Calculated properties

Ge3Sb2Se3Te3 [P1], neutral Te vacancy (V_Te) (next to 6 Sb), periodic cell with 33 atoms | rVV10 | average outward relaxation of the first-neighbor shell around the defect: -0.261 angstrom | largest host-atom relaxation distance: 0.502 angstrom
Mg3Au12In [P4/mmm], neutral Au on the Mg site (Au_Mg) (site 1 of 2), periodic cell with 32 atoms | r2SCAN meta-GGA | average outward relaxation of the first-neighbor shell around the defect: 0.020 angstrom | largest host-atom relaxation distance: 0.031 angstrom
Zr2TiNb3N6 [P3m1], neutral Zr vacancy (V_Zr) (site 1 of 2), periodic cell with 48 atoms | r2SCAN meta-GGA | average outward relaxation of the first-neighbor shell around the defect: 0.055 angstrom | largest host-atom relaxation distance: 0.061 angstrom
sodium zinc antimonide [P4/nmm], neutral Na vacancy (V_Na), 24-atom supercell at -1.5% (001) epitaxial strain | DFT (PBEsol) | average outward relaxation of the first-neighbor shell around the defect: -0.037 angstrom | largest host-atom relaxation distance: 0.099 angstrom
La4PoTe3 [Pm-3m], neutral Po vacancy (V_Po), periodic cell with 32 atoms | r2SCAN meta-GGA | average outward relaxation of the first-neighbor shell around the defect: -0.128 angstrom | largest host-atom relaxation distance: 0.128 angstrom
Ti2ZnAl [P4/mmm], neutral Al on the Zn site (Al_Zn), periodic cell with 32 atoms | r2SCAN meta-GGA | average outward relaxation of the first-neighbor shell around the defect: 0.004 angstrom | largest host-atom relaxation distance: 0.015 angstrom
RuNi6Zn [P4/mmm], neutral Ru vacancy, 32-atom cell | r2SCAN meta-GGA | average outward relaxation of the first-neighbor shell around the defect: -0.036 angstrom | largest host-atom relaxation distance: 0.054 angstrom
HfZrIr4Zn2 [P4/mmm], neutral Hf-on-Zr antisite, 32-atom cell | r2SCAN meta-GGA | average outward relaxation of the first-neighbor shell around the defect: -0.010 angstrom | largest host-atom relaxation distance: 0.010 angstrom
CaPb4S5 [Immm], neutral Pb vacancy (site 1 of 2), 30-atom cell | r2SCAN meta-GGA | average outward relaxation of the first-neighbor shell around the defect: 0.102 angstrom | largest host-atom relaxation distance: 0.165 angstrom
Pb3SnS2Se2 [Pmm2], neutral Pb vacancy (V_Pb) (site 2 of 3), periodic cell with 32 atoms | r2SCAN meta-GGA | average outward relaxation of the first-neighbor shell around the defect: -0.014 angstrom | largest host-atom relaxation distance: 0.303 angstrom
Na2YTlBr6 [R3], neutral Y vacancy (V_Y), periodic cell with 40 atoms | r2SCAN meta-GGA (remark: doubtful: the result may have an error that comes from the set-up or the analysis) | average outward relaxation of the first-neighbor shell around the defect: -0.024 angstrom
TaNbGe4 [C2/m], neutral Ge vacancy (V_Ge) (next to 5 Ge, 3 Nb and 2 Ta), periodic cell with 48 atoms | r2SCAN meta-GGA | average outward relaxation of the first-neighbor shell around the defect: 0.006 angstrom | largest host-atom relaxation distance: 0.123 angstrom
GaAl6PAs6 [R3m], neutral As on the Al site (As_Al) (site 3 of 6), periodic cell with 42 atoms | r2SCAN meta-GGA | average outward relaxation of the first-neighbor shell around the defect: 0.141 angstrom | largest host-atom relaxation distance: 0.196 angstrom
Cr3Se8 [R-3], neutral Se vacancy (4-fold site), 33-atom cell | DFT (PBEsol) | average outward relaxation of the first-neighbor shell around the defect: -0.055 angstrom | largest host-atom relaxation distance: 0.379 angstrom
LaIr6Sn4 [P-6m2], neutral Sn vacancy (V_Sn) (6-fold site), periodic cell with 33 atoms | r2SCAN meta-GGA | average outward relaxation of the first-neighbor shell around the defect: -0.108 angstrom | largest host-atom relaxation distance: 0.493 angstrom
Sr2CaPd3Sb4 [P-4m2], neutral Sb vacancy (site 2 of 3), 30-atom cell | r2SCAN meta-GGA | average outward relaxation of the first-neighbor shell around the defect: 0.080 angstrom | largest host-atom relaxation distance: 0.164 angstrom